Compound, System, Method, Mean Born effective charge of Si [e], Mean Born effective charge of Zr [e], Mean Born effective charge of Sn [e], Mean Born effective charge of O [e]
"(Si, Sn) co-doped monoclinic ZrO2 (P21/c) with 3.12% Si and 3.12% Sn on the cation sites", "zero stress, one Zr30SiSnO64 special quasirandom structure (SQS)", r²SCAN+rVV10, 3.89, 5.28, 4.54, -2.61